r2SCAN meta-GGA predicts that SrMg2(AsO4)2 (space group R-3, no. 148) has a magnetization M of 0.00 μB/atom.